Computed values

When the gas-phase reaction Al(C2H5)2I → Al(C2H5)I + C2H5 is calculated with a collision-limit estimate on ωB97M(2)//PBE0-D3(BJ) with Lindemann falloff (remark: not checked against measurements), the log10 of the upper-bound rate coefficient in s⁻¹ (300 °C, 100 Pa N2 buffer gas) is -8.7.
When a single gas-phase pair of neutral Sr and I atoms (lowest-energy state found, with respect to the isolated atoms) is calculated with scalar-relativistic Hartree-Fock (remark: not checked against measurements), the interatomic potential energy U(r) at r = 1.4 Å is 66.99 eV, the interatomic potential energy U(r) at r = 1.5 Å is 48.99 eV, the interatomic potential energy U(r) at r = 1.6 Å is 35.65 eV, the interatomic potential energy U(r) at r = 1.8 Å is 18.20 eV, the interatomic potential energy U(r) at r = 2 Å is 8.255 eV and the interatomic potential energy U(r) at r = 2.2 Å is 2.684 eV.
When Zn at the Σ5 symmetric tilt grain boundary on the (210) plane with [001] tilt axis in fcc Cu (one solute per 0.86 nm² of boundary area) is calculated with r²SCAN (remark: this method missed its lab check), the minimum segregation energy over all sites, relative to a substitutional site in bulk Cu (negative if bound) is -0.16 eV.
We ran transition-state theory on rev-vdW-DF2//r²SCAN+rVV10 on the reaction Ru(tmm)(CO)3 → Ru(tmm)(CO)2* + CO (Ru(tmm)(CO)3 = tricarbonyl(trimethylenemethane)ruthenium) at a full inhibitor layer of butyltrihydroxysilane (bound by Si(nBu)(OH)3 → SiC4H11O3* + H*; 2.8 per nm²), less one molecule per cell, on methyl-terminated amorphous SiO2 with residual OH (2.8 Si-CH3 and 1.4 OH per nm²), a model of SiOCH (A = 1.45 nm², P = 10 Pa) (remark: not checked against measurements; from a constrained structure, not a true saddle; one patch of a glass that a learned potential made; the slab may have a lower form; with estimated vibrations) and found that its log10 of the first-order rate constant for reaction of the adsorbed species, in s⁻¹, at 250 °C is -7.0.
When (benzene)(1,3-cyclohexadiene)ruthenium adsorbed on dimerized Si(100)-(2×1) surface saturated with one H atom per dimer atom (1.18 nm² of surface per supercell) is calculated with transition-state theory on r²SCAN+rVV10 (remark: not checked against measurements), the Arrhenius desorption activation energy of the intact molecule at 250 °C is 0.47 eV, the lg(A/s⁻¹) for desorption of the undissociated molecule, T = 250 °C is 17.3, the 150 °C rate constant for desorption as the intact molecule, as log10(k/s⁻¹) is 11.7 and the 250 °C rate constant for desorption as the intact molecule, as log10(k/s⁻¹) is 12.8.
We ran r²SCAN+rVV10 on the SiH2 adsorption complex on clean Ir(111) (coverage 0.98 per nm², reacted: split into SiH (on Ir) and H (on Ir), 1 Si-H bond opened) and found that its net atomic (Bader) charge on the original adsorbate atoms is 1.38 e and its adsorbate-induced work-function shift, Δφ is -0.42 eV.
We ran LDA on Ca3Ti2O7 in the Ruddlesden-Popper structure ((001) film at 0% biaxial strain, space group Cmc21, the ideal Ruddlesden-Popper cell's axes a ≤ b) (remark: the same calculation in PBEsol on the r2SCAN+rVV10 structure missed its lab check) and found that its aa component of the electronic dielectric tensor is 5.55, its ε∞ along b is 5.55 and its optical-frequency dielectric constant for E ∥ c is 5.27.
When F-43m 3C-SiC with As impurities filling 3.7% of the Si sites (N_As = 1.8×10²¹ cm⁻³) (periodic dopants in the neutral charge state, lattice vectors of the r2SCAN-relaxed undoped host, spin-orbit effects omitted) is calculated with HSE06 on r²SCAN geometries (remark: not checked against measurements), the Fermi energy measured from the bottom of the conduction band in the dopant-free host with as many added electrons and a uniform neutralizing background is 0.745 eV.
We ran ωB97M-V//r²SCAN+rVV10 on the etch step HF(g) → F (on 1 Ga) + H (on 1 O) (HF splitting its H-F bond, starting over Ga and O) on amorphous InGaZnO4 slab with an areal density of 6.9 OH per nm² (periodic surface cell, 1.16 nm² in area) (remark: not checked against measurements; one patch of a glass that a learned potential made; the surface is metastable, as it has a lower form) and found that its energy of adsorption before the reaction step (negative if bound) is -0.75 eV and its ΔE from the separated reactants to the product is -0.87 eV.
We ran HSE06 on r²SCAN geometries on ZnO (P63mc) at a doping level of 1.2×10²¹ cm⁻³ (2.78% substitution of Zn by Si) (periodic dopants in the neutral charge state, lattice vectors of the r2SCAN-relaxed undoped host, spin-orbit effects omitted) (remark: this method missed its lab check) and found that its rigid-band optical mass m*_opt along c of the undoped crystal at matched electron density is 0.520 m0 and its optical effective mass perpendicular to the c axis (undoped host, rigid bands, same electron concentration) is 0.540 m0.
We ran r²SCAN on substitutional N on the O site adjacent to substitutional F on the O site in HZO (Pc, monoclinic) (polar orthorhombic, (001) cation planes alternating between Hf and Zr, in the 0 charge state, at one O site with 2 Zr–O bonds of 2.04–2.16 Å and 1 Hf–O of 2.13 Å and another with 2 Hf–O of 2.12–2.24 Å and 2 Zr–O of 2.15–2.26 Å) (remark: such values missed their lab check) and found that its initial-state O 1s core-level shift ΔEB with respect to the perfect crystal for the atom at 2.4 Å from the defect centre is 0.00 eV, its O 1s ΔBE (initial state, defective minus perfect crystal, 2-atom average at 2.7 Å from the defect center) is -0.01 eV, its initial-state O 1s core-level shift ΔEB with respect to the perfect crystal for the atom at 2.9 Å from the defect centre is -0.04 eV, its initial-state O 1s ΔBE referenced to the defect-free host (1 atom, distance to defect center 3.1 Å, algebraic minimum over 2 nonequivalent sites at that distance) is -0.01 eV, its O 1s BE(defective) − BE(pristine), initial state only, single atom, higher-valued of 2 kinds of site at 3.1 Å from the defect centre is 0.07 eV and its initial-state O 1s core-level shift ΔEB with respect to the perfect crystal for the atom at 3.2 Å from the defect centre is 0.01 eV.
When the gas-phase dissociative electron attachment e⁻ + CF3CHF → CF3CH⁻ + F (parent molecule: 1,2,2,2-tetrafluoroethyl radical) is calculated with PBE0-D3(BJ)//ωB97X-D3(BJ) (remark: not checked against measurements), the thermochemical threshold at 0 K is 3.27 eV.
We ran r²SCAN+rVV10 on Br/Au(100) with 8.9 Br atoms nm⁻² adsorbed on the originally clean surface (periodic surface cell, 1.34 nm² in area) (remark: a rebuilt layer, which a real surface needn't reach) and found that its q_Au from Bader analysis before modification, averaged over surface Au that will bond to 1 added Br is -0.03 e, its mean net atomic charge (Bader) after modification, surface Au with 1 added Br neighbours is 0.10 e, its average backbond length to Au before the modification for surface Au bound to 1 of the added Br (intact backbonds only) is 2.892 Å and its mean d(Au–Au) of intact back bonds, post-modification, surface Au with 1 added Br is 2.890 Å.
We ran HSE06 on nitrogen incorporated in place of oxygen in an amorphous In-Ga-O network (In-to-Ga ratio of 2 to 1) (on a threefold-coordinated O site with Ga (1.86, 1.94 Å) and In (2.26 Å) neighbors in the pristine host) (remark: a learned potential made the glass; not checked against measurements, and a related check on crystals missed; one site in one model) and found that its transition level ε(+/-) measured from the VBM is 1.88 eV.
When the electron-induced ion-pair dissociation of gaseous GeF4(OH2) into H2O⁺ and GeF4⁻ is calculated with ωB97M-V//ωB97X-D3(BJ) (remark: not checked against measurements), the thermochemical threshold at 0 K is 11.29 eV.
We ran transition-state theory on ωB97M-V//r²SCAN+rVV10 on (2,4-dimethylpentadienyl)(ethylcyclopentadienyl)ruthenium adsorbed on amorphous Al2O3 with 7.2 OH per 100 Å² of surface (A = 1.11 nm², P = 10 Pa) (remark: not checked against measurements; one patch of a glass that a learned potential made; the slab has a lower form) and found that its base-10 logarithm of the equilibrium fractional coverage of the intact adsorbate at 250 °C, without reactions is -2.4.
We ran LDA on a van der Waals stack of two oppositely oriented ZrSe2 monolayers in the AbC AcB arrangement (planes listed from the bottom, A/B/C for anions, doped via symmetric top and back gates, Fermi-Dirac smearing of 300 K, coordinates frozen, lower vacuum potential subtracted from upper, both extrapolated to halfway between the outermost atoms) (remark: the same calculation in r2SCAN+rVV10 missed its lab check) and found that its electrostatic potential step at p = 3×10¹³ cm⁻² is 72.3 mV, its electrostatic potential step at p = 1×10¹³ cm⁻² is 90.5 mV, its electrostatic potential step at p = 0.3×10¹³ cm⁻² is 108.1 mV, its potential step at charge neutrality is 112.0 mV, its electrostatic potential step at ne = 0.3×10¹³ cm⁻² is 100.2 mV and its electrostatic potential step at ne = 1×10¹³ cm⁻² is 68.7 mV.
We ran CCSD(T)//ωB97X-D3(BJ) on dissociative electron ionisation of an isolated RuBr(CO)3 molecule into RuBr(CO)2⁺, neutral CO and 2 outgoing electrons (remark: not checked against measurements) and found that its thermochemical threshold at 0 K is 9.86 eV.
When one Ir atom on free-standing graphene with a Stone-Wales defect (where it lands) is calculated with r²SCAN+rVV10 (remark: this method missed its lab check; the atom heals the defect), the distance from the sheet's mid-plane is 1.18 Å.
We ran ωB97M(2) with measured sublimation enthalpies and rev-vdW-DF2's formation energy of the solid on the reaction 2 Co(CO)4(g) + 1/2 Si2Cl6(g) + 3/2 H2(g) → Co2Si(s) + 8 CO(g) + 3 HCl(g) (remark: the same calculation in ωB97M-V missed its lab check) and found that its enthalpy of reaction at 298 K is 6.66 eV.
When an O atom (bonded to 3 In and 1 Ga; 2.97 Å from the defect) at an O vacancy holding one H (charge +1; as H on metal; the missing O was bonded to 2 In and 1 Ga; nearest metals In at 2.1 Å, In at 2.1 Å, Ga at 2.8 Å, Zn at 3.7 Å and Ga at 3.9 Å) in amorphous InGaZnO_x (In/Ga/Zn molar ratio 2/1/1) is calculated with HSE06 on r²SCAN geometries (remark: such values missed their lab check; a learned potential made the glass; includes a lasting rearrangement of the glass), the ¹⁷O C_Q is -3.48 MHz.
When the reaction N-[C2H6ClSi]* + Hf(NMe2)4 → N-Hf(NMe2)3* + [C2H6ClSi]NMe2 (Hf(NMe2)4 = tetrakis(dimethylamido)hafnium) at a full inhibitor layer of dichlorodimethylsilane (bound by SiMe2Cl2 + H* → SiC2H6Cl* + HCl; 2.6 per nm²), less one molecule per cell, on NH2/NH-terminated amorphous Si3N4 (4.3 NH2/nm², 4.3 NH/nm²) (A = 1.16 nm², P = 10 Pa) is calculated with transition-state theory on ωB97M-V//r²SCAN+rVV10 (remark: not checked against measurements; a higher saddle may lie on the way; an unconfirmed saddle; its edge-sharing tetrahedra may be unusually reactive; one patch of a glass that a learned potential made; the slab has a lower form; with estimated vibrations), the log10 of the site-normalized net reaction rate in s⁻¹ at 150 °C, with competing channels neglected is -28.6, the log10 of the site-normalized net reaction rate in s⁻¹ at 250 °C, with competing channels neglected is -24.3 and the log10 of the site-normalized net reaction rate in s⁻¹ at 350 °C, with competing channels neglected is -21.4.
We ran PBE0-D3(BJ)//ωB97X-D3(BJ) on gaseous BrF2 (name: bromine difluoride) (remark: not checked against measurements) and found that its first vertical ionization energy is 11.94 eV, its adiabatic IP is 10.64 eV, its electron affinity at the fixed neutral geometry is 3.51 eV, its adiabatic electron affinity EA_ad is 4.38 eV and its VDE of the anion is 4.65 eV.
We ran r²SCAN + transition-state theory with r²SCAN vibrations on Mo5Si3 (I4/mcm) (0.2 at.% excess Si) (remark: this method missed its lab check on diffusion in compounds; a lower path may exist) and found that its Arrhenius activation energy of the basal-plane mass-transport diffusion coefficient of Si (not the tracer coefficient) at 300 °C is 5.18 eV, its log10 D of Si (D in cm²/s, net transport, not tracer) at 100 °C, perpendicular to the c axis is -69.9, its log10 D of Si (D in cm²/s, net transport, not tracer) at 300 °C, perpendicular to the c axis is -46.3, its log10 D of Si (D in cm²/s, net transport, not tracer) at 400 °C, perpendicular to the c axis is -39.5, its pre-exponential factor of the net-transport (non-tracer) diffusion coefficient of Si in the basal plane is 0.2 cm²/s and its basal-plane activation volume ΔV* of the net-transport diffusion coefficient of Si (not the tracer coefficient) is 0.67 atomic volumes.
We ran scalar-relativistic r²SCAN on a single gas-phase pair of neutral He and I atoms (in the lowest electronic state located) and found that its E(HOMO) at a distance of 0.8 Å is -3.04 eV, its E(HOMO) at a distance of 0.9 Å is -3.02 eV, its E(HOMO) at a distance of 1 Å is -2.96 eV, its E(HOMO) at a distance of 1.1 Å is -2.92 eV, its E(HOMO) at a distance of 1.2 Å is -3.12 eV and its E(HOMO) at a distance of 1.3 Å is -3.61 eV.
When the reaction Ni(acac)* + Hacac(g) → Ni(acac)2* + H* (on O) at a top Ni atom (originally bonded to 5 O) on NiO(100) at zero adsorbate coverage (periodic surface cell, 1.38 nm² in area) is calculated with RPBE//r²SCAN+rVV10 (remark: not checked against measurements; crowded by its periodic images), the energy change on ligand uptake is 0.52 eV.
We ran rev-vdW-DF2 on SiCl3N(C(CH3)(NCH3))(CH3) adsorbed on Ru/Si-terminated CsCl-type RuSi(110) (remark: an adsorbed state has a lower form, perhaps behind a barrier; a lower, chelated state may have been missed) and found that its nearest-neighbour N_ads–Ru_surf distance is 2.25 Å, its longest carbon-nitrogen bond length in the adsorbate is 1.48 Å, its C-C bond length of the adsorbed species is 1.49 Å, its length of the N–Si bond in the adsorbed state is 1.73 Å and its longest silicon-chlorine bond length in the adsorbate is 2.05 Å.
We ran optB88-vdW//rev-vdW-DF2 on the reaction Al(N(CH3)2)(hfac)* → Al(N(CH3)2)* + hfac* on Al-terminated θ-CuAl2(001) (hfac: hexafluoroacetylacetonate) (remark: the same calculation in rev-vdW-DF2 missed its lab check; the barrier may be too low, as DFT didn't follow the whole path; the barrier may be far too high, as the path may not begin at the reactant's lowest pose) and found that its reaction barrier measured from the adsorbed reactant is 0.97 eV.
When AlF2I* → AlFI* + F* on Al/Rh-terminated RhAl(110) is calculated with rev-vdW-DF2 (remark: this method puts whole depositions too far uphill; a pose with a barely broken bond is lower), the reaction energy with each species adsorbed separately is 0.38 eV.
When Ti_6/TiN(100) (clean surface) (lowest total energy among the structures sampled, no cluster-surface reaction) is calculated with r²SCAN+rVV10 (remark: this method missed its lab check; a larger cell may hold a lower, longer shape; its magnetic state differs between methods), the energy per atom to break the cluster up completely into isolated adatoms on the surface is 1.37 eV, the binding energy of one atom to the rest of the adsorbed cluster, relative to an isolated adatom (positive if bound) is 1.96 eV, the excess energy per atom relative to the bulk metal is 0.80 eV, the per-atom atomization energy of the supported cluster, to free atoms and the bare surface is 4.08 eV, the E_4 + E_2 − EN (adsorbed clusters, N the total number of atoms) is 1.95 eV and the E_3 + E_3 − EN (adsorbed clusters, N the total number of atoms) is 2.95 eV.
When an As atom (bonded to 3 H, and to Mo of the surface) of intact adsorbed AsH3 on Mo(110) surface with a 1/2 ML (2×1) oxygen overlayer in threefold sites (coverage 0.89 × 10¹⁴ cm⁻²) is calculated with RPBE ΔSCF on r²SCAN+rVV10 geometries (remark: not checked against measurements; at best metastable, as a reacted form is lower), the shift in As 3d5/2 core ionisation energy (binding energy plus adsorbate-free surface work function) relative to arsenic attached to 3 H in AsH3 gas is -1.40 eV.
We ran ωB97M-V//ωB97X-D3(BJ) on gaseous PtOBr2 (name: dibromooxoplatinum) (remark: a ground state's spin is unsure; spin-contaminated; lacks the spin-orbit correction) and found that its Br 4p weight in the hole orbital created by vertical ionization is 64 %, its Pt 5d weight in the hole orbital created by vertical ionization is 27 %, its O 2p weight in the hole orbital created by vertical ionization is 8 % and its √⟨r²⟩ of the orbital emptied upon vertical ionization is 2.2 Å.